First-principles data

crystal; case; functional; remark; GSF energy [mJ/m²]
fault with slip vector ½ × 1/6[112̄] on (111) in a random fcc Ag₀.₉₁₇Cu₀.₀₈₃ alloy; solute atoms not allowed to segregate; DFT-r2SCAN; not checked against measurements; 97.2
fault with slip vector ½ × 1/6[112̄] on (111) in a random fcc Ag₀.₉₁₇Zn₀.₀₈₃ alloy; solute atoms not allowed to segregate; PBEsol on r2SCAN geometries; not checked against measurements; 110